When a neutral C vacancy (site 4 of 6) in GeSi6C6Sn (space group Cm) (28-atom cell, from the pure elements) is calculated with MS-B86bl (remark: doubtful: it includes the strain energy of another functional's geometry), the defect formation energy is 3.9 eV. When a neutral C-on-N antisite (site 2 of 3) in Hf2Zr4CN5 (space group Pmmm) (48-atom cell, from the pure elements) is calculated with PET-MAD-S 1.6 (machine-learned potential), the defect formation energy is 1.5 eV. When a neutral gallium monovacancy (VGa) (site 2 of 3) in AlGa2P3 (space group #115) (48 atoms per supercell, pure elements as reference) is calculated with SevenNet-l3i5+D3(BJ) (machine-learned potential), the defect formation energy is 3.1 eV. We ran r2SCAN+D3(BJ) on a neutral copper monovacancy (VCu) (site 1 of 2) in CaCu6Mg6 (space group #12) (26 atoms per supercell, pure elements as reference) (remark: doubtful: it includes the strain energy of another functional's geometry) and found that its defect formation energy is 1.1 eV. We ran PET-OMat-S (machine-learned potential) on a neutral Hf-on-Zr antisite in HfZrSe2Te2 (space group P-3m1) (48-atom cell, from the pure elements) (remark: doubtful: it includes the strain energy of another functional's geometry) and found that its defect formation energy is 0.1 eV. We ran r2SCAN meta-GGA on a neutral selenium monovacancy (VSe) (site 1 of 3) in Mg3S5Se3Zn5 (space group #156) (64 atoms per supercell, pure elements as reference) and found that its defect formation energy is 3.8 eV. When a neutral zinc monovacancy (VZn) in CHf2Zn (space group #11) (32 atoms per supercell, pure elements as reference) is calculated with r2SCAN meta-GGA, the defect formation energy is 2.2 eV. When a neutral phosphorus monovacancy (VP) in AgKPRb (space group #11) (32 atoms per supercell, pure elements as reference) is calculated with DFT-LDA (remark: doubtful: it includes the strain energy of another functional's geometry), the defect formation energy is 2.9 eV. When a neutral vanadium monovacancy (v_V) (site 1 of 4) in Ta3V8Zr (space group #156) (36 atoms per supercell, pure elements as reference) is calculated with SevenNet-l3i5 (machine-learned potential), the defect formation energy is 2.1 eV. When a neutral indium monovacancy (VIn) (site 2 of 2) in Al2GaIn3Sb6 (space group #3) (24 atoms per supercell, pure elements as reference) is calculated with HSE06 hybrid DFT (remark: doubtful: it includes the strain energy of another functional's geometry), the defect formation energy is 3.1 eV. When neutral hydrogen in an interstitial position (H_i) in Hf4N4Nb (space group #87) (36 atoms per supercell, pure elements as reference) is calculated with DFT (PBEsol), the defect formation energy is -0.7 eV. When neutral interstitial strontium (Sr_i) in Ga5InSr5 (space group #187) (33 atoms per supercell, pure elements as reference) is calculated with r2SCAN meta-GGA, the defect formation energy is 2.8 eV. We ran HSE06+D3(BJ) on a neutral selenium monovacancy (VSe) (next to 6 In) in Bi2In2Se5 (space group #164) (36 atoms per supercell, pure elements as reference) (remark: doubtful: it includes the strain energy of another functional's geometry) and found that its defect formation energy is 1.6 eV. When a neutral Sr vacancy in SrCa2Ga2 (space group P4/mbm) (30-atom cell, from the pure elements) is calculated with r2SCAN meta-GGA (remark: doubtful), the defect formation energy is 1.2 eV. When a neutral oxygen monovacancy (VO) (next to 2 Hf and 1 Ti) in GeHf2O8Ti (space group #10) (24 atoms per supercell, pure elements as reference) is calculated with r2SCAN meta-GGA, the defect formation energy is 6.8 eV. When a neutral Ba interstitial in Ba4SrSn3O12 (space group Im-3m) (40-atom cell, from the pure elements) is calculated with r2SCAN+SOC (remark: doubtful: it includes the strain energy of another functional's geometry), the defect formation energy is -0.1 eV. We ran HSE06 hybrid DFT on a neutral indium-on-gallium antisite defect (InGa) (site 1 of 2) in As5Ga2In4P (space group #6) (24 atoms per supercell, pure elements as reference) (remark: doubtful: it includes the strain energy of another functional's geometry) and found that its defect formation energy is 0.2 eV. When a neutral oxygen monovacancy (VO) in CaO3Pd (space group #182) (30 atoms per supercell, pure elements as reference) is calculated with DFT (PBEsol), the defect formation energy is 2.3 eV. When a neutral palladium-on-iron antisite defect (PdFe) (site 1 of 4) in Fe15Pd (space group #221) (iron-rich, 32 atoms/cell) is calculated with r2SCAN+rVV10, the defect formation energy is 0.4 eV. We ran r2SCAN-L on a neutral germanium monovacancy (VGe) in GeO4Ti (space group #109) (48 atoms per supercell, pure elements as reference) (remark: doubtful: it includes the strain energy of another functional's geometry) and found that its defect formation energy is 10.1 eV. We ran DFT (PBEsol) on a neutral nitrogen monovacancy (VN) (site 2 of 3) in GaIn2N3 (space group #9) (36 atoms per supercell, pure elements as reference) and found that its defect formation energy is 1.9 eV. We ran PET-OMat-S (machine-learned potential) on a neutral silicon monovacancy (VSi) (6-fold site) in Nb10Si7 (space group #162) (niobium-rich, 34 atoms/cell) and found that its defect formation energy is -0.4 eV. We ran r2SCAN+D3(BJ)-ATM on a neutral arsenic monovacancy (VAs) (next to 2 Al and 2 In) in AlAs4Ga2In (space group #25) (32 atoms per supercell, pure elements as reference) and found that its defect formation energy is 3.2 eV. When a neutral sodium monovacancy (VNa) in Ba2H6LiNa (space group #123) (40 atoms per supercell, pure elements as reference) is calculated with r2SCAN meta-GGA, the defect formation energy is 3.2 eV.